Computed values

formula; space group; functional; result
Cs3KSb2O5; Cm; r2SCAN+rVV10 shifted to the HSE06 gap; "refractive index at 589 nm for light polarized at 20° to a 1.84; refractive index at 589 nm at 30° to the c axis 1.90; refractive index at 589 nm for light polarized along b 1.91"
trigonal As₂K₂S₆Sn; P3̄; r2SCAN+rVV10 shifted to the HSE06 gap; "refractive index perpendicular to the c axis at 589 nm 2.91; c-axis refractive index at 589 nm 2.35"
rhombohedral FeO₈Se₂Tl; R3̄; r2SCAN+U shifted to the HSE06 gap; "refractive index perpendicular to the c axis at 589 nm 1.95; c-axis refractive index at 589 nm 1.94"
LiAl2PN4; I-42m; r2SCAN shifted to the HSE06 gap; "refractive index perpendicular to the c axis at 589 nm 2.00; c-axis refractive index at 589 nm 2.04"
NaCaPuCl6; P-31c; r2SCAN+rVV10 shifted to the HSE06 gap; "refractive index perpendicular to the c axis at 589 nm 1.68; c-axis refractive index at 589 nm 1.64"
hexagonal F₂OSeY₂; P6₃/m; r2SCAN shifted to the HSE06 gap; "refractive index perpendicular to the c axis at 589 nm 2.14; c-axis refractive index at 589 nm 2.26"
orthorhombic cesium cadmium plutonium sulfide (CsCdPuS₃); Cmcm; r2SCAN+rVV10 shifted to the HSE06 gap; "n (E ∥ a, λ = 589 nm) 2.26; refractive index at 589 nm for light polarized along b 2.07; c-axis refractive index at 589 nm 2.22"
trigonal barium iridium vanadium oxide (BaIrV₂O₈); P3̄; r2SCAN shifted to the HSE06 gap; "refractive index perpendicular to the c axis at 589 nm 2.28; c-axis refractive index at 589 nm 2.49"